Computed values

Task: estimate the r2SCAN meta-GGA result for intermetallic TaFeIr2 (space group P4/mmm, No. 123).
Answer: Im ε_inter at ħω = 0.5 eV 54, Im ε_inter at ħω = 0.75 eV 43, Im ε_inter at ħω = 1 eV 35, Im ε_inter at ħω = 1.25 eV 27, Im ε_inter at ħω = 1.5 eV 25 and Im ε_inter at ħω = 2 eV 25